Computed values

Calculations on the F_{O}–Ga_{Zr} complex in monoclinic zirconium(IV) oxide with HSE06 yield a metastable trap level Et − Ev (-1/0) of 5.04 eV, a metastable trap depth Ec − Et (-1/0) of 0.16 eV, a metastable trap level Et − Ev (-2/-1) of 4.85 eV and a metastable trap depth Ec − Et (-2/-1) of 0.36 eV.
With r2SCAN, we obtain for the (111) surface of YPdPt2 in P4/mmm (ending in YPdPt2 over YPdPt2) an E_vac − EF of 4.25 eV.